formula & case & method & remark & shortest distance from the molecule's Mo to an inhibitor's C [Å] & Mo height of the precursor above the pristine layer's top heavy atom [Å] & net Bader charge on the adsorbed molecule [e] \\
\hline
bare (110) face of molybdenum & MoO2Cl2 adsorbed on a full inhibitor layer of butylphosphonic acid (bound by BuPO3H2 → PC4H10O3* + ½ H2; 5.9 per nm²), 1.54 nm² surface unit cell & r²SCAN+rVV10 & the adsorbed precursor is ionized, so this holds only at about one per cell & 3.59 & 2.9 & -0.41 \\